Computed values

CdHgSeTe in Pm, no. 6 | N12 (remark: without LO-TO splitting) | top optical phonon 165 cm⁻¹
Cd5S2Se3 in R3m, no. 160 | Stillinger-Weber (force field) (remark: without LO-TO splitting) | top optical phonon 367 cm⁻¹
As2Se3 in P-3m1 | rVV10 (remark: without LO-TO splitting) | top optical phonon 234 cm⁻¹
Ag2Al2Mg in C2/m, no. 12, +1.2% biaxial strain in the (001) plane | r2SCAN meta-GGA (remark: without LO-TO splitting) | top optical phonon 326 cm⁻¹
RbScSe2 in R-3m, no. 166 | PET-OMAD-S (machine-learned potential) (remark: without LO-TO splitting) | top optical phonon 270 cm⁻¹
PdSn2 in Fm-3m, no. 225, -1.5% uniaxial strain along [001] | HSE06 hybrid DFT (remark: without LO-TO splitting) | top optical phonon 140 cm⁻¹
Ta4CN3 in Pmm2 | MACE-MPA-0 (machine-learned potential) (remark: without LO-TO splitting) | top optical phonon 547 cm⁻¹
GePtRuSi in Pmc21, no. 26 | MACE-MPA-0 (machine-learned potential) (remark: without LO-TO splitting) | top optical phonon 365 cm⁻¹
F6PbPd in R-3, no. 148 | PET-MAD-S 1.6+D3(BJ) (machine-learned potential) (remark: without LO-TO splitting) | top optical phonon 561 cm⁻¹
Y3CuNi2 in P4/mmm | HSE06 hybrid DFT (remark: without LO-TO splitting) | top optical phonon 181 cm⁻¹
Si4TaV in Cm, no. 8 | PET-MAD-S 1.6 (machine-learned potential) (remark: without LO-TO splitting) | top optical phonon 423 cm⁻¹
BiGaS6Sb2 in R3m, no. 160, on the lattice of BiInSb2S6 | rVV10 (remark: without LO-TO splitting) | top optical phonon 265 cm⁻¹
W in Pm-3n, -1.5% biaxial strain in the (001) plane | DFT (PBEsol) (remark: without LO-TO splitting) | top optical phonon 273 cm⁻¹
Pd3CuAg2O6 in P2/m | r2SCAN meta-GGA (remark: without LO-TO splitting) | top optical phonon 609 cm⁻¹
C54 titanium digermanide, -1% biaxial strain in the (001) plane | DFT-LDA (remark: without LO-TO splitting) | top optical phonon 322 cm⁻¹
Al3Ti2Zn in P63/mmc, no. 194 | HSE06 hybrid DFT (remark: without LO-TO splitting) | top optical phonon 536 cm⁻¹
CoMo in P4/mmm, no. 123, +2% biaxial strain in the (001) plane, other dimensions held | DFT (PBEsol) (remark: without LO-TO splitting) | top optical phonon 214 cm⁻¹
NbSSe3W in P3m1, no. 156, at 4 GPa | rVV10 (remark: without LO-TO splitting) | top optical phonon 390 cm⁻¹
Br2Cl2Cs2Ge in I4/mmm, no. 139 | SevenNet-0 (machine-learned potential) (remark: without LO-TO splitting) | top optical phonon 129 cm⁻¹
MoRu in Pmma, no. 51 | HSEsol (remark: without LO-TO splitting) | top optical phonon 211 cm⁻¹
Pb4S3Te in R3m | r2SCAN meta-GGA (remark: without LO-TO splitting) | top optical phonon 249 cm⁻¹
lead(IV) sulfide (PbS2) in P42/mnm, no. 136 | DFT (PBEsol) (remark: without LO-TO splitting) | top optical phonon 299 cm⁻¹
AlCu2Sr in P63/mmc, no. 194 | HSE06 hybrid DFT (remark: without LO-TO splitting) | top optical phonon 306 cm⁻¹
Li3NbTe4 in P-43m, no. 215 | PET-MAD-S 1.6 (machine-learned potential) (remark: without LO-TO splitting) | top optical phonon 352 cm⁻¹
ZrNb2Te6 in P-31m, on the lattice of ZrTi2Te6 | rVV10 (remark: without LO-TO splitting) | top optical phonon 216 cm⁻¹
BiLiRb2 in Cmcm, no. 63 | HSE06 hybrid DFT (remark: without LO-TO splitting) | top optical phonon 410 cm⁻¹
Hf3Se8Zr in P-3m1, no. 164, at 4 GPa | rVV10 (remark: without LO-TO splitting) | top optical phonon 261 cm⁻¹
Ba2Bi2Mg2O in P63/mmc, no. 194 | PET-OMat-S (machine-learned potential) (remark: without LO-TO splitting) | top optical phonon 608 cm⁻¹
β-tin(II) telluride, -0.75% uniaxial strain along [001] | PET-MAD-S 1.6 (machine-learned potential) (remark: without LO-TO splitting) | top optical phonon 24 cm⁻¹ [measured: unstrained SnTe (rock salt, Fm-3m): zone-centre TO phonon 3.2 meV (4 K)]
wurtzite-derived Mg2N3P | r2SCAN+D3(BJ) (remark: without LO-TO splitting) | top optical phonon 1014 cm⁻¹
Cd2Hg2Se3Te in Pm, no. 6 | SG4 (remark: without LO-TO splitting) | top optical phonon 187 cm⁻¹
FeIr7 in Fm-3m, no. 225, at 10 GPa | DFT (PBEsol) (remark: not the ground state; without LO-TO splitting) | top optical phonon 229 cm⁻¹